* polar orthorhombic (Pca21) HfO2 with Ca on 3.12% of the cation sites and compensating vacancies on 1.56% of the O sites, coherently strained (111) film, +3% biaxial, disorder represented by one Hf31CaO63 quasirandom cell, single ferroelectric domain, 1-axis long, 3-axis parallel to the fluorite-referenced polarization: r2SCAN (remark: not checked against measurements; functionals disagree widely) effective piezoelectric coefficient d33,f of a clamped film along the film normal 1.31 pm/V